Computed values

DFT-r2SCAN gives a single oxygen vacancy with 2 extra H near the amorphous SiO2/amorphous InGaZnO4 heterointerface (model 2) (at a depth of 0.4 Å in amorphous SiO2 from interface 1) (remark: one site in one model; includes a wider rearrangement of the stack; not checked against measurements) a DFT reaction energy of passivation against H2 molecules, E_F at mid-gap in amorphous InGaZnO4 (negative values exothermic) of -2.55 eV.